DFT results

Task: estimate the DFT-r2SCAN result for a Ga atom (bonded to 4 O; 2.86 Å from the defect) at interstitial H (charge +1; as a hydroxyl; nearest metals Ga at 2.4 Å, Zn at 2.5 Å, Zn at 2.5 Å, Ga at 2.6 Å and Ga at 2.8 Å) in amorphous Ga-Zn oxide (Ga:Zn = 5:1) (remark: not checked against measurements; a learned potential made the glass; without the cell's charged background, about 0.2 eV higher per unit of positive charge; with the core hole its sign may differ).
Answer: Ga 1s binding energy shift without final-state effects, relative to the Ga average in the defect-free film 0.26 eV and defect-induced initial-state shift in the Ga 1s binding energy of the same atom 0.18 eV

Task: estimate the DFT-r2SCAN result for a Ga atom (bonded to 5 O; 2.50 Å from the defect) at an O vacancy with one H 6.0 Å away (charge -1; as H on metal; the missing O was bonded to 1 In and 2 Ga; the metals nearest to the vacant site are In at 2.0 Å, Zn at 2.3 Å, Ga at 2.5 Å, Ga at 3.0 Å and In at 3.1 Å) in amorphous 2:3:1 indium-gallium-zinc oxide (remark: not checked against measurements; a learned potential made the glass; it may ionize in a larger cell; metals trap two of the electrons, and in HSE06 such forms are almost never as stable as charge +1; without the cell's charged background, about 0.2 eV higher per unit of positive charge; with the core hole its sign may differ).
Answer: Ga 1s binding energy shift without final-state effects, relative to the Ga average in the defect-free film -0.04 eV and defect-induced initial-state shift in the Ga 1s binding energy of the same atom -0.16 eV